Simulation summary

Compound & System & Theory & Remark & Stable charge state across the In0.5Ga0.5As band gap [e] \\
\hline
V_O centre in the near-interface region of Al2O3 on cation-terminated In0.5Ga0.5As(001) & In0.5Ga0.5As side, 0.1 Å from interface 1, i.e. the upper (001) face of In0.5Ga0.5As with cation termination meeting Al2O3 & DFT (r2SCAN) & one site in one model; shallow levels aren't counted & 0.00 \\